First-principles data

1. Ta7Co (space group #229), lattice fixed to that of V7Co: r2SCAN-L net magnetic moment μ 0.00 μ_B/atom
2. Fe3Co4Si (space group #65): DFT-PBEsol net magnetic moment μ 1.69 μ_B/atom
3. calcium ferrite-type NaTi2O4: AM05 net magnetic moment μ 0.14 μ_B/atom
4. Sr2Cu2CoO2Se2 (space group I4/mmm): DFT-HSE06 net magnetic moment μ 0.30 μ_B/atom
5. Hf3FeIr2 (space group #123), (001) biaxial strain, ε∥ = +2.4%, ε⊥ = 0: DFT-PBEsol (remark: doubtful) net magnetic moment μ 0.11 μ_B/atom
6. MnB4 (space group #71): DFT-r2SCAN net magnetic moment μ 0.13 μ_B/atom
7. LaFe2Sn (space group #194): AM05 net magnetic moment μ 0.84 μ_B/atom
8. Co3Pt4Cu5 (space group #156), uniaxial ε_[11-20] = +1.5%, ε⊥ = 0: DFT-PBEsol net magnetic moment μ 0.47 μ_B/atom
9. VSnPtSe6 (space group Cm), spins alternating (110) planes: HSE12 net magnetic moment μ 0.00 μ_B/atom
10. Zr2VMnGe2 (space group P-4m2): DFT-PBEsol (remark: doubtful) net magnetic moment μ 0.19 μ_B/atom
11. Au2Cu2O3 (space group I41/amd), on the lattice of Ag2Cu2O3: DFT-PBEsol (remark: doubtful) net magnetic moment μ 0.09 μ_B/atom
12. YFe2Sn2 (space group #139): SCAN net magnetic moment μ 1.11 μ_B/atom